## gaseous MnS⁺, quintet, cation of: manganese monosulfide
ωB97M-V//ωB97X-D3(BJ) results
remark: spin-contaminated
ΔE<sub>elec</sub> (septet minus quintet): 0.33 eV

## gaseous MoMe⁻, quintet, anion of: methylmolybdenum
PBE0-D3(BJ)//ωB97X-D3(BJ) results
ΔE<sub>elec</sub> (septet minus quintet): 0.14 eV